With r2SCAN, we obtain for NbPd₂Al₃ (P4/mmm) a formation energy of -0.73 eV per atom. Calculations on VSiC₂ (Pmn2₁) (on the lattice of WSiC2) with LAK yield a net magnetic moment of 0.25 μB per atom. Calculations on Cd₂Si₂As₃N (C2) with HISS (remark: doubtful: it includes the strain energy of another functional's geometry) yield an energy of mixing from CdSiAs2 and CdSiN2 in the I-42d structure of 119.3 meV/atom. Calculations on BaScAgTe₃ (Cmcm) with PBEsol yield a bulk modulus of 43 GPa. Calculations on Ag₂Ga₂S₃Se (C2) with HSE06 yield a theoretical smallest direct gap of 2.010 eV. With r2SCAN, we obtain for Mg₄TiSiO₈ (F4̄3m) a mean lattice thermal conductivity at 300 K of 19.10 W/(m K) and a mean lattice thermal conductivity at 300 K with a single isotope of each element of 19.43 W/(m K). With r2SCAN50, we obtain for Ca₃NBi (P6₃/mmc) a theoretical smallest direct gap of 2.921 eV. With HISS+SOC, we obtain for ordered Si₀.₅Ge₀.₅ (Cm) (at 3 GPa) a theoretical band gap of 1.17 eV. As measured, Si0.5Ge0.5 (alloy, amorphous) has an optical gap of 1.45 eV (film, hydrogenated a-Si,Ge:H, about 50 at.% Ge, glow discharge, Tauc plot). With r2SCAN+D3(BJ), we obtain for TaSnSSe3 (P3m1) a density of 6.852 g/cm³, a mean distance to the nearest neighbour of 2.621 Å, a lattice constant a of 3.551 Å, a lattice constant c of 12.62 Å and a mean distance from the Sn site to its 6 nearest neighbours of 2.691 Å. Calculations on AcCuSeO₆ (P312) with PBEsol yield a volume of 12.9 Å³ per atom. With PBEsol, we obtain for Zn2ZrO4 (Imma) a bulk modulus of 155 GPa. With HSE12s, we obtain for Zr₂TaCN (C2) (on the lattice of Zr2VCN) a theoretical band gap of 0.00 eV.